First-principles data

1. ReZrSi [P-62m, No. 189]: r2SCAN formation energy per atom -0.83 eV atom⁻¹
2. Pd5Co3 [P4/mmm, No. 123]: r2SCAN net spin moment 0.98 μB per atom
3. Y2MnAl3 [R-3m]: r2SCAN bulk modulus 79 GPa
4. HfBaN2 [P4/nmm, No. 129]: a search for hops corrected in HSE06 (with a learned potential, which alone relaxed some or all structures) HSE06 migration barrier of interstitial Cu along the lowest-energy path 1.282 eV
5. Cd2Si2As3P [C2, No. 5]: r2SCAN+rVV10 minimum anti-site pair energy 1.76 eV
6. Al6FeSi2 [P-62m, No. 189]: r2SCAN density ρ 3.33 g/cm3, decomposition energy (negative if stable) 94 meV atom⁻¹, cohesive energy 3.97 eV atom⁻¹, DOS at E_F 0.19 per eV per atom
7. Mg2Ag5Cd [C2/m], (31-2) surface: RPBE (remark: relaxed again to a volume 10% larger than its try's) O adsorption energy (RPBE) 0.51 eV
8. AlYTeO6 [P-31c, No. 163]: r2SCAN G-modulus 86 GPa, Young's modulus 220 GPa
9. InTb3C [Pm-3m, No. 221], (210) facet: r2SCAN work function Φ 2.98 eV
10. AlMgCa [Imma, No. 74], (010) facet: r2SCAN work function Φ 3.85 eV
11. Au3Y3Sb4 [I-43d, No. 220]: r2SCAN+rVV10 net spin moment 0.00 μB per atom
12. Pb15AsSe16 [Im-3m], no spin: r2SCAN+rVV10 density ρ 8.10 g/cm3, cohesive energy 3.49 eV atom⁻¹, DOS at E_F 0.231 per eV per atom